Simulation summary

Task: estimate the LDA result for cubic AuGeSb in F-43m, No. 216 (uniaxial [110] strain of +3%).
Answer: R(589 nm) 65.72 %, n at 589 nm 2.865, k (589 nm) 4.300, n at 193 nm 0.793 and k (193 nm) 2.227

Q: What does r2SCAN give for monoclinic Ni2Pd2TiZr2As4 in Pm, No. 6 (-1.5% isotropic strain within the (001) plane)?
A: The R(589 nm) is 53.12 %, the n at 589 nm is 3.485, the k (589 nm) is 3.101, the n at 193 nm is 1.916 and the k (193 nm) is 2.040.

Q: What does PBEsol give for tetragonal W5Ta4Al in P4/mmm, No. 123?
A: The R(589 nm) is 58.99 %, the n at 589 nm is 2.945, the k (589 nm) is 3.628, the n at 193 nm is 1.529 and the k (193 nm) is 3.177.

Task: estimate the HSE06 result for rhombohedral SrP2PtO6 in R-3, No. 148 (at the lattice parameters of SrB2PtO6).
Answer: R(589 nm) 15.49 %, n at 589 nm 2.298, k (589 nm) 0.000, n at 193 nm 2.329 and k (193 nm) 1.526

Task: estimate the TM result for tetragonal Al5Ni4Ti in P4/mmm, No. 123 (+2% isotropic strain within the (001) plane).
Answer: R(589 nm) 48.67 %, n at 589 nm 2.480, k (589 nm) 2.686, n at 193 nm 1.601 and k (193 nm) 2.335

Q: What does N12 give for rhombohedral ZnMg4Te5 in R-3m, No. 166?
A: The R(589 nm) is 37.86 %, the n at 589 nm is 4.122, the k (589 nm) is 0.543, the n at 193 nm is 1.116 and the k (193 nm) is 2.610.

Task: estimate the PBEsol result for orthorhombic SnPb3Se3Te in Amm2, No. 38.
Answer: R(589 nm) 64.57 %, n at 589 nm 5.597, k (589 nm) 4.435, n at 193 nm 1.357 and k (193 nm) 1.421

Q: What does PBEsol give for W3VMn8 in P3m1?
A: The R(589 nm) is 61.54 %, the n at 589 nm is 3.510, the k (589 nm) is 4.020, the n at 193 nm is 1.000 and the k (193 nm) is 2.689.

Measurements on NiSi (Pnma) find a refractive index of 5.343 (at 12398 nm, polycrystalline film).
Q: What does LDA give for NiSi in Pmmn (+2.25% shear strain between [001] and [010])?
A: The R(589 nm) is 53.05 %, the n at 589 nm is 3.445, the k (589 nm) is 3.098, the n at 193 nm is 1.760 and the k (193 nm) is 2.741.

Q: What does r2SCAN give for MnOs6Al5 in Cmmm?
A: The R(589 nm) is 49.67 %, the n at 589 nm is 2.255, the k (589 nm) is 2.707, the n at 193 nm is 1.732 and the k (193 nm) is 1.644.

As measured, unstrained WFeO4 (ferberite, P2/c) has a refractive index of 2.4 (at 671 nm).
Task: estimate the MVS result for ferberite (WFeO4) ((001) biaxial strain, ε_∥ = +2.25%, ε_⊥ = 0).
Answer: R(589 nm) 11.71 %, n at 589 nm 2.018, k (589 nm) 0.186, n at 193 nm 1.748 and k (193 nm) 1.248

Task: estimate the HSE06+BSE result for monoclinic Ca2Si3O8 in C2/m, No. 12 (-0.5% isotropic strain within the (001) plane).
Answer: R(589 nm) 8.616 % and n at 589 nm 1.831